Simulation summary

crystal	symmetry	measured	theory	result
TiHf₂NbO₈	Pmmm	-	GGA-PBEsol	cell volume per atom 11.7 A^3/atom
LaNbO₄	P-4m2	LaNbO4 (monoclinic, C2/c): density = 5.906 g/cm³ (powder, X-ray density, XRD unit cell)	GGA-PBE	ρ_calc 6.387 g cm⁻³; mean NN distance 2.158 angstrom; a-axis length 3.642 angstrom; unit-cell edge length c 5.799 angstrom; La-site bond length averaged over the 4 nearest neighbours 2.287 angstrom